Crystal & Symmetry & Case & Functional & Remark & Result \\
\hline
zinc-blende silicon carbide & - & Al in an interstitial position ($\mathrm{Al_{i}}$), charge +3, no free-carrier scattering & r2SCAN + T-matrix and Boltzmann transport & this method missed its lab check on dopants that give free carriers; the defect's scattering is probably a little low; may not be converged in the phonon mesh & lattice thermal conductivity at 300 K for a defect concentration of 1 × 10¹⁷ cm⁻³ 504 W/mK; lattice component of the thermal conductivity at 300 K with 1 × 10¹⁸ defects per cm³ 496 W/mK; phonon contribution to the thermal conductivity at 300 K with 1 × 10¹⁹ defects per cm³ 440 W/mK; lattice thermal conductivity at 300 K for a defect concentration of 1 × 10²⁰ cm⁻³ 287 W/mK; lattice thermal conductivity at 300 K for a defect concentration of 1 × 10²¹ cm⁻³ 140 W/mK \\
diamond cubic silicon & Fd$\bar{3}$m, no. 227 & substitutional Li dopant ($\mathrm{Li_{Si}}$), charge -1, 2 unpaired electrons, no free-carrier scattering & HSE06 (partly with r2SCAN force constants) + T-matrix and Boltzmann transport & the same calculation in r2SCAN missed its lab check on dopants that give free carriers; leaves out scattering by the defect's spin or reorientation; rough, as it's largely extrapolated to long waves; rough, as its electronic state depends on the k-points; rough, as an atom is too loosely held to be harmonic & lattice thermal conductivity at 300 K for a defect concentration of 1 × 10²¹ cm⁻³ 8.98 W/mK \\
monoclinic HfO2 & P21/c & S on O's site, threefold O site, neutral, S relaxed off the site, averaged over directions & HSE06 (partly with r2SCAN force constants) + T-matrix and Boltzmann transport & the same calculation in r2SCAN missed its lab check; the host's anharmonic force constants fit less well than usual & lattice thermal conductivity at 300 K for a defect concentration of 1 × 10¹⁷ cm⁻³ 13.1 W/mK; lattice component of the thermal conductivity at 300 K with 1 × 10¹⁸ defects per cm³ 13.0 W/mK; phonon contribution to the thermal conductivity at 300 K with 1 × 10¹⁹ defects per cm³ 12.8 W/mK; lattice thermal conductivity at 300 K for a defect concentration of 1 × 10²⁰ cm⁻³ 11.0 W/mK; lattice thermal conductivity at 300 K for a defect concentration of 1 × 10²¹ cm⁻³ 6.36 W/mK \\
wurtzite zinc oxide & P6$_{3}$mc, no. 186 & C at the O position ($\mathrm{C_{O}}$), neutral, 2 unpaired electrons, averaged over directions & HSE06 (partly with r2SCAN force constants) + T-matrix and Boltzmann transport & the same calculation in r2SCAN missed its lab check; leaves out scattering by the defect's spin or reorientation; the change in the bonds probably reaches beyond the atoms calculated; from a small supercell, whose images affect the defect strongly & lattice thermal conductivity at 300 K for a defect concentration of 1 × 10¹⁷ cm⁻³ 54.1 W/mK; lattice component of the thermal conductivity at 300 K with 1 × 10¹⁸ defects per cm³ 53.6 W/mK; phonon contribution to the thermal conductivity at 300 K with 1 × 10¹⁹ defects per cm³ 49.6 W/mK; lattice thermal conductivity at 300 K for a defect concentration of 1 × 10²⁰ cm⁻³ 32.9 W/mK; lattice thermal conductivity at 300 K for a defect concentration of 1 × 10²¹ cm⁻³ 12.4 W/mK \\
wurtzite gallium nitride & P6$_{3}$mc, no. 186 & Sr at the Ga position ($\mathrm{Sr_{Ga}}$), charge -1, no free-carrier scattering, averaged over directions & HSE06 (partly with r2SCAN force constants) + T-matrix and Boltzmann transport & the same calculation in r2SCAN missed its lab check on dopants that give free carriers; the defect's scattering is probably a little low; from a small supercell, whose images affect the defect strongly & lattice thermal conductivity at 300 K for a defect concentration of 1 × 10¹⁷ cm⁻³ 238 W/mK; lattice component of the thermal conductivity at 300 K with 1 × 10¹⁸ defects per cm³ 230 W/mK; phonon contribution to the thermal conductivity at 300 K with 1 × 10¹⁹ defects per cm³ 190 W/mK; lattice thermal conductivity at 300 K for a defect concentration of 1 × 10²⁰ cm⁻³ 101 W/mK; lattice thermal conductivity at 300 K for a defect concentration of 1 × 10²¹ cm⁻³ 32.8 W/mK \\
cubic diamond (carbon) & - & - & PBEsol (partly with r2SCAN force constants) + Boltzmann transport (3- and 4-phonon and isotope scattering) & only informally compared with measurements & lattice thermal conductivity at 300 K with a boundary scattering length of 20 nm 79.4 W/mK; lattice thermal conductivity at 300 K with a boundary scattering length of 100 nm 318 W/mK; lattice thermal conductivity at 300 K with a boundary scattering length of 1000 nm 1210 W/mK \\
corundum-type gallium oxide & - & C at the Ga position ($\mathrm{C_{Ga}}$), charge +1, C relaxed off the site, no free-carrier scattering, 1e20 defects/cm³, averaged over directions & PBEsol (partly with r2SCAN force constants) + T-matrix and Boltzmann transport & the same calculation in r2SCAN missed its lab check on dopants that give free carriers; the defect's scattering is probably a little low & lattice thermal conductivity κ$_{L}$ at 300 K including only the force-constant perturbation of the defect 12.0 W/mK \\
zinc-blende aluminum arsenide & F$\bar{4}$3m, no. 216 & S at the As position ($\mathrm{S_{As}}$), charge +1, no free-carrier scattering, 1e20 defects/cm³ & PBEsol (partly with r2SCAN force constants) + T-matrix and Boltzmann transport & the same calculation in r2SCAN missed its lab check on dopants that give free carriers & κ$_{lat}$ at 300 K with the defects modeled as pure mass disorder 52.7 W/mK \\
corundum (alumina) & - & Ge at the Al position ($\mathrm{Ge_{Al}}$), charge -3, Ge relaxed off the site, no free-carrier scattering, averaged over directions & PBEsol (partly with r2SCAN force constants) + T-matrix and Boltzmann transport & the same calculation in r2SCAN missed its lab check on dopants that give free carriers; the defect's scattering is probably a little low; may not be converged in the phonon mesh & lattice thermal conductivity at 300 K for a defect concentration of 1 × 10¹⁷ cm⁻³ 36.4 W/mK; lattice component of the thermal conductivity at 300 K with 1 × 10¹⁸ defects per cm³ 36.0 W/mK; phonon contribution to the thermal conductivity at 300 K with 1 × 10¹⁹ defects per cm³ 32.9 W/mK; lattice thermal conductivity at 300 K for a defect concentration of 1 × 10²⁰ cm⁻³ 20.9 W/mK; lattice thermal conductivity at 300 K for a defect concentration of 1 × 10²¹ cm⁻³ 8.31 W/mK \\
wurtzite AlN & P63mc & Ba on Al's site, charge -1, no free-carrier scattering, averaged over directions & r2SCAN + T-matrix and Boltzmann transport & this method missed its lab check on dopants that give free carriers; the defect's scattering is probably a little low & lattice thermal conductivity at 300 K for a defect concentration of 1 × 10¹⁷ cm⁻³ 341 W/mK; lattice component of the thermal conductivity at 300 K with 1 × 10¹⁸ defects per cm³ 318 W/mK; phonon contribution to the thermal conductivity at 300 K with 1 × 10¹⁹ defects per cm³ 239 W/mK; lattice thermal conductivity at 300 K for a defect concentration of 1 × 10²⁰ cm⁻³ 100 W/mK; lattice thermal conductivity at 300 K for a defect concentration of 1 × 10²¹ cm⁻³ 25.4 W/mK \\
indium gallium zinc oxide (ZnInGaO$_{4}$) & R3m, no. 160 & Nb at the Zn position ($\mathrm{Nb_{Zn}}$), ordered model, charge +3, no free-carrier scattering, averaged over directions & HSE06 (partly with r2SCAN force constants) + T-matrix and Boltzmann transport & the same calculation in r2SCAN missed its lab check on dopants that give free carriers; the defect's scattering is probably a little low; the real, disordered material conducts heat much less well & lattice thermal conductivity at 300 K for a defect concentration of 1 × 10¹⁷ cm⁻³ 25.4 W/mK; lattice component of the thermal conductivity at 300 K with 1 × 10¹⁸ defects per cm³ 25.2 W/mK; phonon contribution to the thermal conductivity at 300 K with 1 × 10¹⁹ defects per cm³ 23.6 W/mK; lattice thermal conductivity at 300 K for a defect concentration of 1 × 10²⁰ cm⁻³ 17.8 W/mK; lattice thermal conductivity at 300 K for a defect concentration of 1 × 10²¹ cm⁻³ 9.40 W/mK \\
MgO & Fm-3m & Zr on Mg's site, charge +2, no free-carrier scattering, 1e20 defects/cm³ & r2SCAN + T-matrix and Boltzmann transport & this method missed its lab check on dopants that give free carriers & κ$_{lat}$ at 300 K with the defects modeled as pure mass disorder 44.5 W/mK \\